Pd₂CuIn (I4/mmm, tetragonal), (100) face, 4.1 Å film by DFT (r2SCAN) (remark: doubtful) => work function 4.65 eV
LaNiCuSi₂ (I4̄m2, tetragonal), (100) face, 4.1 Å film by r2SCAN+SOC => work function 3.57 eV
RbFeS2 (C2/c), (001) surface, 7.2 Å film by DFT-PBEsol => work function 4.42 eV
Sr2LaF8 (Immm), (001) surface, 12.1 Å film by DFT (r2SCAN) => work function 6.64 eV
NiAgIn₂ (Imm2, orthorhombic), (100) face, 8.8 Å film by DFT (r2SCAN) => work function 4.05 eV
V₃Ni₂ (I4/mmm, tetragonal), (110) face, 5.3 Å film by DFT-PBEsol => work function 4.38 eV
AgCrTe2 (R-3m), (10-10) surface, 5.7 Å film by MS1 => work function 5.00 eV
Y₂Au₂Bi (P4/mbm, tetragonal), (100) face, 11.8 Å film by DFT (r2SCAN) => work function 3.61 eV
Au₆Sn₃Bi (Cmc2₁, orthorhombic), (010) face, 10.8 Å film by DFT (LDA) => work function 4.57 eV
Fe2NiB (Pnma), (100) surface, 7.9 Å film by DFT-PBEsol => work function 4.31 eV
Sr2Ni3 (P-3m1), (10-10) surface, 3.5 Å film by DFT-PBEsol => work function 3.23 eV
BaPd₂Ge (R3̄m, rhombohedral), (112̄0) face, 13.1 Å film by MS1 => work function 3.02 eV
CuI₂Br (P2₁/m, monoclinic), (110) face, 11.2 Å film by v2-sregTM (remark: doubtful: a missing or small moment may come from starting with too little spin, or none) => work function 6.18 eV
Pt₂Cu₁₃ (P1̄, triclinic), (100) face, 10.6 Å film by SG4 => work function 4.46 eV
MgYPd (Pnma, orthorhombic), (001) face, 17.1 Å film by DFT-PBEsol => work function 3.15 eV
h-ScRuSi, (101̄0) face, 11.9 Å film by HISS+SOC => work function 4.06 eV